DFT results

1. Al at the Σ19 (116)[1-10] STGB in bcc Mo, substituting for Mo 3.8 Å from the boundary plane, one solute atom per 0.61 nm²: r2SCAN (remark: this method missed its lab check) segregation energy ΔE_seg from a bulk Mo substitutional site (negative if bound) -0.11 eV
2. amorphous SiO2 with 4.1 OH per nm², MoCl5 adsorbed on a full inhibitor layer of acetic acid (bound by AcOH + OH* → C2H3O2* + H2O; 3.4 per nm²), 1.45 nm² cell: optB88-vdW//r2SCAN+rVV10 (remark: not checked against measurements; one patch of a glass that a learned potential made; the slab has a lower form) molecular adsorption energy (negative if bound) -1.22 eV
3. clean Rh(111), O atom (bonded to S) of intact adsorbed SO2, coverage 1.01 per nm²: r2SCAN ΔSCF on r2SCAN+rVV10 geometries (remark: not checked against measurements) O 1s core-electron binding energy shift (ΔCEBE) relative to O bound to S in an isolated SO2 molecule once the adsorbate-free substrate's work function is added -4.80 eV, initial-state component of the O 1s binding energy shift with respect to O bound to S in gaseous SO2, vacuum-referenced by adding the adsorbate-free surface's work function -1.15 eV, final-state component ΔE_final of the O 1s shift from O bonded to S in SO2 gas, after addition of the work function of the surface without adsorbate -3.65 eV
4. N-adsorbed Ru2Al3(110) surface in the Os2Al3 structure, 1 N atom per cell, 155 Å² surface cell: r2SCAN d_Al-N (mean, added atom–substrate bonds) 2.10 angstrom, d_Ru-N (mean, added atom–substrate bonds) 1.84 angstrom
5. monoclinic HfO2 (space group P2_1/c), Al–H defect pair (Al_Hf–H_i), charge -1, spin 1/2, about C1 symmetry, nucleus: Hf with 7 O at 2.07 to 2.23 Å, 3.26 Å from the atom with the most spin: r2SCAN on HSE06 geometries (remark: hardly checked against measurements for such a metal; this charge is never the stable one; the orbital term is left out, and may be large; the isotropic part lacks core polarization) isotropic hyperfine coupling constant of ¹⁷⁷Hf -24.3 MHz, dipolar ¹⁷⁷Hf hyperfine coupling constant T (A∥ = a_iso + 2T) 4.35 MHz
6. Si(100)-(2×1):H,OH (one of each per dimer, OH at the same end of every dimer in a row), band of the symmetric C-H stretch of CH2 bonded to C and N (the higher in wavenumber of 2 such; one mode per cell) at the reacting site after the step O-H* + Hf(NEtMe)4 → O-Hf(NEtMe)3* + HNEtMe, 1.2 nm² cell: r2SCAN+rVV10 (remark: not checked against measurements; this method's intensities are noisy on Si and Ge, and weak ones by twofold or more; the product may have lower forms) IR intensity per cell with the field normal to the surface 7.0 km/mol
7. amorphous indium gallium oxide with an atomic In:Ga ratio of 1:5, O atom (bonded to 3 Ga; 2.64 Å from the defect) at interstitial H (charge -1; as H on metal; nearest metals Ga at 1.6 Å, Ga at 2.0 Å, Ga at 2.4 Å, In at 3.1 Å and Ga at 3.2 Å): r2SCAN (remark: such values missed their lab check; a learned potential made the glass; usually not the lowest form at this charge) ¹⁷O quadrupolar coupling constant C_Q 4.69 MHz, electric-field-gradient (EFG) asymmetry η 0.50
8. NH2- and NH-covered beta-phase Si3N4(0001) (6.0 and 6.0 per nm², respectively), surface N atom (bonded to 2 Si, and to Al of the adsorbate; 1.5 Å below the adsorbate-free surface's top heavy atom) beside the adsorbed product of the step N-AlMeCl* + NH3 → N-AlCl(NH2)* + CH4 (earlier: AlMe2Cl monomer binds at N-H and loses Me as CH4), coverage 0.67 per nm²: PBEsol ΔSCF on r2SCAN+rVV10 geometries (remark: its lab check passed, but had no case like this; the product may have lower forms) N 1s BE (vs. E_vac of the adsorbate-free surface, one-point calibration to experiment) 400.09 eV, ΔEB(N 1s) relative to the substrate line -0.46 eV